[PET-MAD-S 1.6 (machine-learned potential)] Ti2PBi (P63/mmc, #194), (11-20) slab, 3.6 Å film: E_surf = 1.1 J/m²
[SCAN] NaPbIrH6 (F-43m), (110) surface, 10.4 Å film (remark: doubtful: it includes the strain energy of another functional's geometry): E_surf = 0.3 J/m²
[r2SCAN+rVV10] Rh3Ru (I4/mmm, #139), (100) slab, 5.7 Å film (remark: doubtful: it includes the strain energy of another functional's geometry): E_surf = 3.1 J/m²
[DFT-PBEsol] Cu5Mo (P4/mmm, #123), (110) slab, 9.0 Å film: E_surf = 2.1 J/m²